DFT results

| Compound | Symmetry | Functional | Result |
|---|---|---|---|
| Cu₅Si | #189 | DFT-r2SCAN | interband ε2 (3 eV) 10; interband ε2 (5 eV) 6.8 |
| Ca2PtAl | R3m | r2SCAN+rVV10 | interband ε2 (0.5 eV) 107; interband ε2 (0.75 eV) 24; interband ε2 (1 eV) 9.7; interband ε2 (1.25 eV) 9.1; interband ε2 (1.5 eV) 7.6; interband ε2 (2 eV) 7.5 |
| Ba₂O₆TaZn | #225 | DFT-r2SCAN | interband ε2 (3 eV) 0.27; interband ε2 (5 eV) 0.45 |
| CuRu₆Ta₅ | #71 | DFT-r2SCAN | interband ε2 (3 eV) 30; interband ε2 (5 eV) 16 |
| In₂SbTe | #123 | r2SCAN+rVV10 | interband ε2 (3 eV) 17; interband ε2 (5 eV) 5.2 |
| Ca2AuZn | Amm2 | DFT-r2SCAN | interband ε2 (0.5 eV) 78; interband ε2 (0.75 eV) 43; interband ε2 (1 eV) 25; interband ε2 (1.25 eV) 18; interband ε2 (1.5 eV) 15; interband ε2 (2 eV) 6.5 |
| La3Pt2Al4 | C2/m | DFT-r2SCAN | interband ε2 (0.5 eV) 79; interband ε2 (0.75 eV) 51; interband ε2 (1 eV) 35; interband ε2 (1.25 eV) 28; interband ε2 (1.5 eV) 24; interband ε2 (2 eV) 16 |
| Ni2AuSe4 | P-1 | DFT-r2SCAN | interband ε2 (3 eV) 5.4; interband ε2 (5 eV) 5.6 |
| Rh₅RuZr₆ | #65 | DFT-r2SCAN | interband ε2 (3 eV) 13; interband ε2 (5 eV) 13 |
| MgHfAs2 | R-3m | DFT-r2SCAN | interband ε2 (0.5 eV) 1.4; interband ε2 (0.75 eV) 0.44; interband ε2 (1 eV) 0.62; interband ε2 (1.25 eV) 6.2; interband ε2 (1.5 eV) 21; interband ε2 (2 eV) 17 |
| Ca₂O₂SbSe₂ | #12 | DFT-r2SCAN | interband ε2 (3 eV) 3.0; interband ε2 (5 eV) 8.1 |
| In₂LaSb₂ | #63 | r2SCAN+rVV10 | interband ε2 (3 eV) 17; interband ε2 (5 eV) 6.1 |
| CaIn₄Pd₂Rh | #166 | DFT-r2SCAN | interband ε2 (0.5 eV) 49; interband ε2 (0.75 eV) 35; interband ε2 (1 eV) 28; interband ε2 (1.25 eV) 22; interband ε2 (1.5 eV) 15; interband ε2 (2 eV) 12 |
| Co₂Np | #160 | DFT-r2SCAN | interband ε2 (3 eV) 26; interband ε2 (5 eV) 11 |
| AlNVZr₂ | #123 | DFT-r2SCAN | interband ε2 (3 eV) 18; interband ε2 (5 eV) 9.0 |
| Y2Au2Ga3 | C2/m | DFT-r2SCAN | interband ε2 (3 eV) 13; interband ε2 (5 eV) 7.0 |
| La₂Ni₃P₄ | #115 | DFT-r2SCAN | interband ε2 (3 eV) 11; interband ε2 (5 eV) 8.6 |
| ordered CaGa₀.₅Al₃.₅ | #99 | DFT-r2SCAN | interband ε2 (0.5 eV) 28; interband ε2 (0.75 eV) 18; interband ε2 (1 eV) 20; interband ε2 (1.25 eV) 24; interband ε2 (1.5 eV) 21; interband ε2 (2 eV) 34 |
| TbRhSb | Pnma | DFT-r2SCAN | interband ε2 (3 eV) 12; interband ε2 (5 eV) 9.1 |
| Ca₂In₃MgRh₂ | #8 | DFT-r2SCAN | interband ε2 (3 eV) 11; interband ε2 (5 eV) 4.6 |
| PtY₂Zn₁₆ | #160 | DFT-r2SCAN | interband ε2 (3 eV) 18; interband ε2 (5 eV) 6.7 |
| Ca₆PtSr₂ | #225 | DFT-r2SCAN | interband ε2 (3 eV) 2.4; interband ε2 (5 eV) 2.3 |
| BrReTh | #164 | r2SCAN+rVV10 | interband ε2 (0.5 eV) 4.8; interband ε2 (0.75 eV) 15; interband ε2 (1 eV) 15; interband ε2 (1.25 eV) 7.0; interband ε2 (1.5 eV) 6.2; interband ε2 (2 eV) 9.6 |
| BaLi₄ | #194 | DFT-r2SCAN | interband ε2 (0.5 eV) 94; interband ε2 (0.75 eV) 39; interband ε2 (1 eV) 22; interband ε2 (1.25 eV) 13; interband ε2 (1.5 eV) 7.4; interband ε2 (2 eV) 3.7 |
| Sr2RhSb2 | C2/m | r2SCAN+rVV10 | interband ε2 (0.5 eV) 33; interband ε2 (0.75 eV) 24; interband ε2 (1 eV) 18; interband ε2 (1.25 eV) 11; interband ε2 (1.5 eV) 9.4; interband ε2 (2 eV) 9.1 |
| CaCu5Al7 | Imm2 | DFT-r2SCAN | interband ε2 (3 eV) 19; interband ε2 (5 eV) 6.1 |
| Mn₂P | #129 | DFT-r2SCAN | interband ε2 (0.5 eV) 22; interband ε2 (0.75 eV) 22; interband ε2 (1 eV) 22; interband ε2 (1.25 eV) 29; interband ε2 (1.5 eV) 23; interband ε2 (2 eV) 24 |
| Al₆AuPd₅ | #65 | DFT-r2SCAN | interband ε2 (0.5 eV) 18; interband ε2 (0.75 eV) 5.2; interband ε2 (1 eV) 2.4; interband ε2 (1.25 eV) 1.4; interband ε2 (1.5 eV) 1.1; interband ε2 (2 eV) 2.4 |
| HoV6Sn6 | P6/mmm | DFT-r2SCAN | interband ε2 (0.5 eV) 76; interband ε2 (0.75 eV) 42; interband ε2 (1 eV) 40; interband ε2 (1.25 eV) 29; interband ε2 (1.5 eV) 22; interband ε2 (2 eV) 16 |
| Au₈Sc | #139 | DFT-r2SCAN | interband ε2 (3 eV) 14; interband ε2 (5 eV) 6.2 |
| LaPd2Ga2 | P4/nmm | DFT-r2SCAN | interband ε2 (3 eV) 6.8; interband ε2 (5 eV) 6.3 |
| AlCHf₂Sc | #123 | DFT-r2SCAN | interband ε2 (0.5 eV) 0.58; interband ε2 (0.75 eV) 2.2; interband ε2 (1 eV) 4.5; interband ε2 (1.25 eV) 7.4; interband ε2 (1.5 eV) 9.0; interband ε2 (2 eV) 17 |